Simulation summary

- (100)-oriented LaAu₂In₂ surface (I4/mmm, no. 139), 4.4 Å film: SOGGA (remark: doubtful: it includes the strain energy of another functional's geometry) surface energy per unit area 1.1 J/m²
- (110)-oriented ScIrCoIn surface (F4̄3m, no. 216), 8.9 Å film: vdW-DF (remark: doubtful: it includes the strain energy of another functional's geometry) surface energy per unit area 1.4 J/m²
- (010)-oriented Ag₇Cu₃ surface (Amm2, no. 38), 6.0 Å film: GGA-PBEsol surface energy per unit area 1.2 J/m²
- (110)-oriented YTaIr₂Sb₂ surface (Pmn2₁, no. 31), 12.0 Å film: SCAN+rVV10 (remark: doubtful: it includes the strain energy of another functional's geometry) surface energy per unit area 2.2 J/m²
- (110)-oriented MoMn₂Ga surface (Fm3̄m, no. 225), 8.2 Å film: MACE-MPA-0 (machine-learned potential) surface energy per unit area 2.1 J/m²
- In4PAsSb2 (P3m1), (11-20) surface, 6.6 Å film: r2SCAN meta-GGA surface energy per unit area 0.4 J/m²
- (110)-oriented LuPo surface (Fm3̄m, no. 225), 13.0 Å film: HSE06 hybrid DFT (remark: doubtful: it includes the strain energy of another functional's geometry) surface energy per unit area 0.4 J/m²
- (110)-oriented Ta₂Ir₂AlSb surface (I4̄2d, no. 122), 8.6 Å film: HSEsol (remark: doubtful: it includes the strain energy of another functional's geometry) surface energy per unit area 2.6 J/m²
- (100)-oriented Rb₂MnHgCl₆ surface (Fm3̄m, no. 225), 10.8 Å film: HISS (remark: not the ground state; doubtful: it includes the strain energy of another functional's geometry) surface energy per unit area 0.2 J/m²
- InSiO3 (P-31m), (11-20) surface, 7.1 Å film: SevenNet-l3i5 (machine-learned potential) surface energy per unit area 0.9 J/m²
- LaYNi4Sn2 (P-6m2), (11-20) surface, 6.5 Å film: r2SCAN meta-GGA surface energy per unit area 1.4 J/m²
- (010)-oriented HfNiGe surface (Pnma, no. 62), 3.8 Å film: HSE06 hybrid DFT (remark: doubtful: it includes the strain energy of another functional's geometry) surface energy per unit area 2.0 J/m²
- VSiSb (P4/nmm), (100) surface, 3.5 Å film: HSE06 hybrid DFT (remark: doubtful: it includes the strain energy of another functional's geometry) surface energy per unit area 1.2 J/m²
- Cu4MnSe4 (I-42m), (001) surface, 5.6 Å film: GGA-PBEsol surface energy per unit area 0.7 J/m²
- (110)-oriented Sc₅Ru₄Rh surface (P4/mmm, no. 123), 4.5 Å film: r2SCAN+SOC (remark: doubtful: it includes the strain energy of another functional's geometry) surface energy per unit area 1.9 J/m²
- Rh5In6 (Immm), (001) surface, 20.3 Å film: r2SCAN meta-GGA surface energy per unit area 1.1 J/m²
- (100)-oriented Mg₂Cd₃Se₂Te₃ surface (Imm2, no. 44), 6.7 Å film: GGA-PBEsol (remark: doubtful: the cells may differ in a second way, such as a distortion that only some of them made, so their differences needn't come from the stated change) surface energy per unit area 0.3 J/m²
- (101̄0)-oriented BaTiBi₃ surface (P6₃/mmc, no. 194), 19.5 Å film: HSE06 hybrid DFT (remark: doubtful: it includes the strain energy of another functional's geometry) surface energy per unit area 0.3 J/m²
- (110)-oriented Zr₃Fe₂Ir surface (P4/mmm, no. 123), 6.8 Å film: GGA-PBEsol surface energy per unit area 2.1 J/m²
- (110)-oriented YScAgCu surface (P4mm, no. 99), 4.8 Å film: vdW-DF-cx (remark: doubtful: it includes the strain energy of another functional's geometry) surface energy per unit area 1.5 J/m²
- (100)-oriented Ti₂Ni₂Al surface (P4/mbm, no. 127), 13.4 Å film: HSE06 hybrid DFT (remark: doubtful: it includes the strain energy of another functional's geometry) surface energy per unit area 2.5 J/m²
- (110)-oriented Na₅Cl₄Br surface (C2/m, no. 12), 15.1 Å film: DFT-LDA (remark: doubtful: it includes the strain energy of another functional's geometry) surface energy per unit area 0.4 J/m²
- (100)-oriented In₂AlNP₂ surface (Imm2, no. 44), 9.4 Å film: MACE-MPA-0 (machine-learned potential) surface energy per unit area 0.4 J/m²
- (001)-oriented Li₂Cu₂TiS₄ surface (I4̄2m, no. 121), 11.2 Å film: r2SCAN+rVV10 surface energy per unit area 0.6 J/m²
- (100)-oriented Nb₄SiBi₂ surface (I4/mcm, no. 140), 10.5 Å film: PET-OMat-S (machine-learned potential) surface energy per unit area 1.2 J/m²
- (100)-oriented Ir₃Co surface (Imm2, no. 44), 4.0 Å film: HSE06 hybrid DFT (remark: doubtful: it includes the strain energy of another functional's geometry) surface energy per unit area 2.9 J/m²
- (110)-oriented Co₂Pt₂Ni₇ surface (C2/m, no. 12), 9.7 Å film: PET-OMat-S (machine-learned potential) surface energy per unit area 2.5 J/m²
- Ni7Zn3 (C2/m), (010) surface, 7.2 Å film: GGA-PBEsol surface energy per unit area 2.2 J/m²
- (100)-oriented AcZnPO surface (P4/nmm, no. 129), 14.3 Å film: HSE06 hybrid DFT surface energy per unit area 0.9 J/m²
- (112̄0)-oriented V₂CS surface (R3̄m, no. 166), 6.1 Å film: SevenNet-l3i5 (machine-learned potential) surface energy per unit area 1.8 J/m²
- (112̄0)-oriented CoAu₂CuSn₄ surface (P3m1, no. 156), 10.3 Å film: HSE06 hybrid DFT (remark: doubtful: it includes the strain energy of another functional's geometry) surface energy per unit area 1.0 J/m²
- (110)-oriented WAs₂ surface (Cmc2₁, no. 36), 12.6 Å film: vdW-DF2 (remark: doubtful: it includes the strain energy of another functional's geometry) surface energy per unit area 1.3 J/m²